We ran DFT (LDA) on C$_2$HfTi (R3m, #160) and found that its atomic volume is 13.9 Å3/atom.
When SnSi5C6 (C2) is calculated with DFT (LDA), the atomic volume is 11.0 Å3/atom.
We ran r2SCAN+D3(BJ) on Ga2SeS (R3m) and found that its atomic volume is 23.1 Å3/atom.
When PtCuAl2 (P-3m1) is calculated with PET-OMAD-S (machine-learned potential), the atomic volume is 15.9 Å3/atom.
When BaTi2HfO6 (P4/mmm) is calculated with DFT (PBE), the atomic volume is 12.1 Å3/atom.
When SnPb2S3 (I4/mmm) (-1.5% uniaxial strain along [001]) is calculated with PET-OMAD-S (machine-learned potential), the atomic volume is 24.7 Å3/atom.
We ran MACE-MPA-0 (machine-learned potential) on Ge$_3$N$_8$Si$_3$ (Cc, #9) (20 GPa) and found that its atomic volume is 10.6 Å3/atom.
We ran PET-MAD-S 1.6 (machine-learned potential) on Au$_6$GeSn (Pmm2, #25) (biaxial ε$_∥$ = -2.4%, (001) plane) (remark: doubtful: it relaxed to a cell whose proportions differ from the given one's by over 8%) and found that its atomic volume is 18.4 Å3/atom.
When GePt$_4$Si$_3$ (Pm, #6) is calculated with DFT (LDA), the atomic volume is 15.1 Å3/atom.
When pyrite-type magnesium dioxide (biaxial ε$_∥$ = +1%, (110) plane) is calculated with LAK, the atomic volume is 9.6 Å3/atom.
We ran DFT (PBE) on GeMgO$_2$ (Cmc2$_1$, #36) and found that its atomic volume is 12.4 Å3/atom.
When Ga$_3$InSSe$_3$ (P3m1, #156) (biaxial ε$_∥$ = -2%, (0001) plane) is calculated with r2SCAN+rVV10, the atomic volume is 24.2 Å3/atom.
We ran DFT (PBEsol) on O$_{10}$Ti$_5$V (Amm2, #38) (biaxial ε$_∥$ = +1%, (001) plane) and found that its atomic volume is 11.4 Å3/atom.
When CoRu$_2$ (P6$_3$/mmc, #194) is calculated with SevenNet-l3i5 (machine-learned potential), the atomic volume is 13.1 Å3/atom.
We ran DFT (PBEsol) on AlAsGa$_2$N$_4$ (P$\bar{4}$2m, #111) and found that its atomic volume is 12.1 Å3/atom.
We ran DFT (PBE) on NdNiCd<sub>4</sub> (#63) and found that its atomic volume is 22.4 Å3/atom.